DFT results

With LAK ΔSCF on r2SCAN geometries, we obtain for a Ga atom (neighbours O at 1.80, 1.81 and 1.88 Å; H at 1.61 Å; nearest metal Ga at 3.01 Å; 1.61 Å from the defect) at an O vacancy holding one H (charge +1; as H on metal; the missing O was bonded to 2 In and 1 Ga; nearest metals Ga at 1.8 Å, In at 2.0 Å, In at 2.4 Å, Zn at 3.2 Å and Zn at 3.3 Å) in amorphous InGaZnO4 (cooled at 3 K/ps) (remark: not checked against measurements; a learned potential made the glass; without the cell's charged background, about 0.2 eV higher per unit of positive charge) a Ga 2p binding energy relative to the average for gallium in the defect-free film of 0.47 eV.